## ordered Ge0.2Sn0.8S0.4Te0.6 (I4mm), P = 1 GPa
HSE06 results
theoretical bandgap: 0.15 eV

## C7Nb6Ta (R-3m)
PET-MAD-S 1.6 (machine-learned potential) results
E_form: -0.70 eV per atom

## ordered GaSe0.5S0.5 (R3m)
PBE+D3(BJ) results
volume: 22.8 Å³ per atom

## O1-NiO2 (P-3m1)
PBE+D3(BJ) results
crystallographic density Dx: 4.990 g/cm^3
⟨dNN⟩: 1.881 Å
unit cell dimension a: 2.818 Å
unit-cell parameter c: 4.388 Å
shortest distance between nickel and a neighbouring atom: 1.881 Å

## MnS (R-3m), +1.6% biaxial strain in the (0001) plane, other dimensions held
PBE results
net spin moment: 0.00 μB/atom

## GaIn2O6Y (R3), +1% uniaxial deformation along [1-100]
r2SCAN results
theoretical bandgap: 2.53 eV

## AlCHfTa (P-3m1)
PBE results
volume: 15.5 Å³ per atom

## BiSb (P2/c), (001) plane strained biaxially by -0.5%
PBEsol results
volume: 32.1 Å³ per atom